Mo(NtBu)2(NMe2)2 adsorbed on bare Cu2O(111) (non-dissociative adsorption, θ = 0.81 nm⁻²) was studied in r2SCAN+rVV10, where its adsorbate net charge from Bader analysis equals 0.16 e and its adsorption-induced vacuum level shift equals -1.35 eV. Within rev-vdW-DF2, Si2H6 adsorbed on the Mo(110) surface precovered with 5.3 × 10^14 Br atoms/cm² (supercell area of 1.12 nm²) (remark: an adsorbed state may be short-lived; only a state on top of the layer, and a chemisorbed one may have been missed; it may split as it lands) is found to have a q_ads (Bader) of -0.01 e, a ΔΦ_ads of 0.02 eV and a highest-frequency harmonic mode of the adsorbate of 2161 cm^-1. Within r2SCAN+rVV10, NH2/anatase-TiO2(101), clean surface (non-dissociative adsorption, θ = 0.86 nm⁻²) is found to have an adsorbate net charge from Bader analysis of 0.05 e, an adsorption-induced vacuum level shift of -0.73 eV and a modulus of the adsorbate's Hirshfeld-projected spin magnetic moment of 0.92 μ_B. Rh(CH2CHCH2) adsorbed on Rh(211) was studied in rev-vdW-DF2, where its q_ads (Bader) equals -0.11 e, its change in work function due to adsorption of one adsorbate per 1.07 nm² equals -0.61 eV and its highest-frequency harmonic mode of the adsorbate equals 3066 cm^-1.